Calculated properties

compound, space group, system, theory, remark, result
"Pca2₁ HfO2 with Zr on 25% of cation sites, the dopants filling neighbouring cation planes one after another along b", -, Hf24Zr8O64 cell at its equilibrium lattice parameters, r2SCAN+rVV10, -, density 9.410 g/cm³; effective polar phonon frequency 311 cm-1
CuAu-ordered GaAlAs2, P-4m2, "interstitial Ru, an ordered alloy", DD-RSH-CAM, a lower state may be missing; this method missed its lab check on levels, emission width at 300 K (electron capture at charge +1) 0.26 eV
H-elimination step cyclo[CH2CH2CH2CH2CH2]* → cyclo[CH2CH2CH2CH2CH]* + H* on an Co(0001) slab, -, -, harmonic transition-state theory on r2SCAN+rVV10//rev-vdW-DF2, the same calculation in rev-vdW-DF2 missed its lab check on barriers, "log10 of the forward rate constant in s⁻¹ (200 °C) 3.8; log10 of the forward rate constant in s⁻¹ (300 °C) 5.2; log10 of the forward rate constant in s⁻¹ (400 °C) 6.3; log10 of the backward rate constant in s⁻¹ (300 °C, per site at unit coverages) 4.3; log10 of the reaction probability per collision from the gas (300 °C) -5.3"
SiH3Cl* → SiH2Cl* + H* on the Si-terminated TaSi2(10-12) surface, -, -, RPBE//rev-vdW-DF2, it probably has a faster way to split, activation barrier from the adsorbed reactant 0.05 eV; energy of the transition state relative to the gas-phase reactant -0.15 eV
vitreous Ta2O5, -, "reaction Ta-O + H2 → Ta-H + H-O of one molecule with one Ta-O bond, scission of a representative 2.02 Å bond, with 6 O around the attacked tantalum and 2 Ta subtending 167° at the leaving oxygen", rev-vdW-DF2 on r2SCAN+rVV10 geometries, "barely checked against measurements; a learned potential made the glass; probably about 0.2 eV too low, to judge by coupled cluster on molecules; the search is unsure in glasses with a metal; reducing the cations instead may be far more favourable; the attacked bond doesn't fully break; a higher saddle may lie on the way", transition-state energy (relative to the free gas and the empty glass) 2.36 eV; activation barrier (from the molecule's lowest state beside the bond) 2.36 eV
Er-doped tetragonal (P42/nmc) HfO2 with Er on 6.25% of cation sites and compensating vacancies on 1.56% of O sites, -, "in-plane lattice fixed to the polar phase's (001) plane at 0% biaxial strain, most stable orientation of this phase, one Hf30Er2O63 special quasirandom structure", r²SCAN, "not checked against measurements; the tetragonal cell is distorted, and is tetragonal only on average", shortest edge of the pseudocubic cell 5.044 Å; middle edge of the pseudocubic cell 5.100 Å; longest edge of the pseudocubic cell 5.260 Å
amorphous InGaZnO4 quenched at 3 K/ps, -, "In atom (neighbours O at 2.16, 2.16, 2.24 and 2.32 Å; nearest metal Zn at 3.29 Å; 1.96 Å from the defect) with the most spin in its sphere at an O vacancy (charge +1; the missing O was bonded to 1 In, 1 Ga and 1 Zn; nearest metals In at 2.0 Å, Zn at 2.0 Å, Ga at 2.6 Å, Ga at 3.2 Å and In at 3.8 Å)", LAK on r2SCAN geometries, a learned potential made the glass; it may ionize in a larger cell; this form is never the stable one in HSE06, net s spin on the atom (in its PAW sphere) 0.180 electrons; net p spin on the atom (in its PAW sphere) 0.082 electrons; net d spin on the atom (in its PAW sphere) -0.003 electrons
hydroxylated α-Al2O3(0001) surface with 15.3 bridging OH groups per nm², -, "band of the C-H stretch of CH bonded to two C and Hf (the higher in wavenumber of 2 such; 4 modes per cell) at the reacting site after the step O-H* + Hf(MeCp)2Me(OMe) → O-Hf(MeCp)2(OMe)* + CH4, A_cell = 1.4 nm²", GGA-PBEsol, not checked against measurements; the product may have lower forms, "infrared intensity (per cell, field normal to the surface) 3.1 km/mol"
free-standing puckered monolayer SnS with two neighboring sulfur vacancies in the same atomic plane, -, -, dielectric-dependent range-separated hybrid r2SCAN, a further charge may be stable, most stable charge with Fermi level in mid gap 0.00 e; highest stable charge 2 e; lowest stable charge -2 e
(101) surface of α-cristobalite SiO2 with 4.9 single Si-OH groups per nm², -, "reaction O-H* + MoOCl4 → O-MoOCl3* + HCl, slab cell with a surface area of 1.63 nm²", optB88-vdW//r2SCAN+rVV10, not checked against measurements, reaction energy (from the separated reactants to the adsorbed products) -0.78 eV; reaction energy (from the separated reactants to the separated products) -0.30 eV; desorption energy of the gaseous product 0.48 eV
free-standing (10-11) film of 8 cation layers cut from hexagonal (P-3m1) La2O3, -, "indexing cell: 3.9 × 3.9 × 6.1 Å, adsorbates: none", r2SCAN+rVV10, not checked against measurements; the k-mesh can miss a band edge, "electron affinity (from the bulk band edge, mean of both faces) -1.90 eV"
gaseous tris(tert-butyl)gallium (Ga(tBu)3), -, "C atom (bonded to 3 C and Ga; one of 3 alike), isolated molecule", HSE06 ΔSCF on r2SCAN+rVV10 geometries, "its lab check passed, but lacked some of these elements", "core-level C 1s binding energy (from the vacuum level, calibrated to one measured line) 289.57 eV; core-level C 1s binding-energy shift (relative to C bonded to 4 H in gaseous CH4) -1.27 eV"